HSE gives Rb2KVI6 (R-3) a sizes of the largest moments within atomic spheres (V) of 1.98 μB.
HSE predicts that TaNS (R-3m) has a calculated least direct gap of 1.53 eV, a calculated band gap with spin-orbit coupling of 1.42 eV and a calculated least direct gap with spin-orbit coupling of 1.42 eV.
r²SCAN+U+rVV10 gives Cs4FeSbCl12 (P4/mmm) an electron mass (in the ab plane) of 1.3 m_e and an electron mass (along c) of 3.1 m_e.
r²SCAN shifted to the HSE06 gap predicts that NaLi3Zn4F12 (Im-3) has an onset of direct absorption at 10 per μm of 8.53 eV, a direct absorption at 589 nm of 0.00 per μm and an efficiency of an ideal solar cell 0.5 μm thick by direct absorption of 0.0 %.
r²SCAN gives Sr2ZnGa3Ge4 (P-4m2) a reflectance (450 nm) of 60 %, a reflectance (550 nm) of 56 %, a reflectance (633 nm) of 56 % and a reflectance (650 nm) of 55 %.
HSE predicts that CuSc2NpO8 (C2/m) (remark: Its Cu is formally divalent, but has no moment here. Opposed spins weren't tried, and may lie lower and have a far wider gap, so this state and its values may be false) has a calculated band gap of 1.83 eV.
r²SCAN gives Y5Ga2Ge (I4/mcm) an electrons per atom (filled shells, Ge 4s) of 1.4, a band centre from the Fermi level (filled shells, Ge 4s) of -8.46 eV, an electrons per atom (filled shells, Ge 4p) of 3.3 and a band centre from the Fermi level (filled shells, Ge 4p) of -2.26 eV.
r²SCAN shifted to the HSE06 gap gives HgSnGeO5 (C2/c) a refractive index at long wavelengths of 1.95, an electronic permittivity of 3.82, a refractive index at 589 nm of 2.01, a birefringence at long wavelengths of 0.125, a birefringence at 589 nm of 0.134 and a Abbe number of 22.
r²SCAN predicts that Zr3Fe2Ge4 (C2/m) has a shear modulus of 66.9 GPa, a Young's modulus of 171 GPa, a Poisson ratio of 0.28, a density of 7.42 g/cm³, a hydrostatic bulk modulus of 129 GPa and a universal anisotropy index of 0.84.
r²SCAN+U shifted to the HSE06 gap gives Sr2YGaCr2O7 (Ima2) an onset of direct absorption at 1 per μm of 2.77 eV, a calculated onset above band gap of 0.00 eV, an onset of direct absorption at 10 per μm of 3.23 eV, a direct absorption at 589 nm of 0.00 per μm and an efficiency of an ideal solar cell 0.5 μm thick by direct absorption of 7.4 %.
r²SCAN+rVV10 gives BaGa2Cl8 (P2/c) a volume of 29.6 Å³ per atom.
r²SCAN gives YAgSi (Pnma) a states at the Fermi level of 0.12 per eV per atom.
r²SCAN gives Mg12Zn6Ga (R-3) a mean Bader charge (Mg) of 1.33 e, a mean Bader charge (Zn) of -2.09 e and a mean Bader charge (Ga) of -3.45 e.
r²SCAN gives NaTaSeS (P6_3mc) a distance to the next valence band of 0.66 eV.
r²SCAN gives TiMo2 (I4/mmm) an elastic constant (C11) of 400 GPa, an elastic constant (C12) of 98.3 GPa, an elastic constant (C13) of 124 GPa, an elastic constant (C33) of 339 GPa, an elastic constant (C44) of 66.6 GPa and an elastic constant (C66) of 66.9 GPa.
r²SCAN predicts that Fe2WAl (P4/mmm) has a formation energy of -0.04 eV per atom.